crystal & case & functional & remark & most stable charge state over the full E$_{F}$ range of the a-InGa$_{3}$Zn$_{2}$O$_{8}$ bandgap [e] \\
\hline
Zn_i near the a-Al$_{2}$O$_{3}$/a-InGa$_{3}$Zn$_{2}$O$_{8}$ interface & 0.7 Å into the amorphous InGa3Zn2O8 from interface 2, bonded to 4 O at charge +2 & r²SCAN & one site in one model; shallow levels aren't counted; includes a wider rearrangement of the stack & 2 \\